Calculated properties

p(2×1)-O/Mo(110) (0.5 ML, threefold hollow), C atom (in C4H9S; bonded to 3 H and C) of reacted BuSH (split into C4H9S (on Mo) and H (on Mo)), coverage 0.89 per nm²; RPBE ΔSCF on r2SCAN+rVV10 geometries (remark: its lab check passed, but had no case like this; other products may be lower; the hole is probably overscreened in this small cell); core-level C 1s binding energy (from the Fermi level, calibrated to one measured line): 284.82 eV
splitting of SiCl$_3$N(CH$_3$)$_2$* into N(CH$_3$)$_2$* and SiCl$_3$* on the C54-TiSi$_2$(111) surface with silicon as the outermost layer; harmonic transition-state theory on RPBE//rev-vdW-DF2 (remark: only an estimate, as no saddle converged; the reactant is unbound in this method, so this means little); log10 of the forward rate constant in s⁻¹ (200 °C): -5.3; log10 of the forward rate constant in s⁻¹ (300 °C): -2.3; log10 of the forward rate constant in s⁻¹ (400 °C): -0.2
c-indium sesquioxide, fluorine–vacancy defect pair (F$_\text{O}$–V$_\text{In}$), in its lowest form at each charge; DD-r2SCAN (remark: not checked against measurements); relaxation volume (charge -2, Fermi level at the valence band top): 6.5 Å³; relaxation volume (charge -2, Fermi level at the conduction band bottom): -4.8 Å³; slope of the formation energy with tensile biaxial strain in the (001) plane (charge -2, Fermi level at the valence band top, minimum over orientations): -88 meV/%; slope of the formation energy with tensile biaxial strain in the (001) plane (charge -2, Fermi level at the valence band top, maximum over orientations): -56 meV/%; slope of the formation energy with tensile strain under uniaxial stress along [110] (charge -2, Fermi level at the valence band top, minimum over orientations): -60 meV/%; slope of the formation energy with tensile strain under uniaxial stress along [110] (charge -2, Fermi level at the valence band top, maximum over orientations): 15 meV/%
a-InGaZnO (In:Ga:Zn = 1:3:6), Zn atom (bonded to 4 O at 1.89 to 2.09 Å), defect-free, quenched sample 3; LAK on r2SCAN geometries (remark: such values missed their lab check; a learned potential made the glass); quadrupole coupling C_Q of ⁶⁷Zn: 30.5 MHz
one Y atom on free-standing monolayer h-BN with a four-atom hole (one N and its three neighbours); RPBE on r2SCAN+rVV10 geometries (remark: not checked against measurements; leaving the opening costs more; this method shows no barrier at that structure); barrier to pass through the sheet from where it lands: -0.02 eV
bare Cu(111), inhibitor layer of 1,3-diisopropylimidazol-2-ylidene (bound by IiPr → IiPr*), 1.48 nm² cell; rev-vdW-DF2//r2SCAN+rVV10 (remark: r2SCAN+rVV10 missed its lab check on layers' densities and losses); saturation coverage (until sites run out or further molecules gain over 0.5 eV less than the first): 1.3 molecules per nm²
alpha-Al2O3 (space group R-3c), Si on Al's site next to interstitial H, in its lowest form at each charge; HSE06 (remark: the pair may not be bound; not checked against measurements); lowest principal value of the elastic dipole (positive if it expands the crystal) (charge +2, Fermi level at the valence band top): -6.3 eV; middle principal value of the elastic dipole (positive if it expands the crystal) (charge +2, Fermi level at the valence band top): -2.2 eV; highest principal value of the elastic dipole (positive if it expands the crystal) (charge +2, Fermi level at the valence band top): 14.0 eV
F-doped amorphous Ga-Zn-O (one F_O, Ga:Zn = 2:1), at an O site originally bonded to Ga at 1.80 Å, Ga at 1.84 Å, Zn at 2.13 Å; HSE06 (relaxed in HSE06) (remark: a learned potential made the glass; not checked against measurements; one site in one model); reaction energy of filling the O vacancy (negative if favourable) (from ½F2, charge 0 when empty and +1 when filled, Fermi level at the conduction band minimum): -3.31 eV; reaction energy of filling the O vacancy (negative if favourable) (from ½F2, charge +2 when empty and +1 when filled, Fermi level at the conduction band minimum): -4.30 eV